DFT results

Compound, Case, Functional, Remark, "Closest B···O contact, B of the molecule to O of the surface [Å]", "Closest Cl···Hf contact, Cl of the molecule to Hf of the surface [Å]", "Closest Cl···H contact, Cl of the molecule to H of the surface [Å]", Adsorption-induced elongation of the molecule's longest-stretched B-Cl bond [%], Bader net charge of the adsorbate [e]
amorphous HfO₂ with 6.7 OH/nm², "BCl3 adsorbed, 1.19 nm² cell", r2SCAN+rVV10, includes a surface proton's move; one patch of a glass that a learned potential made, 1.40, 2.83, 2.05, 13, 0.00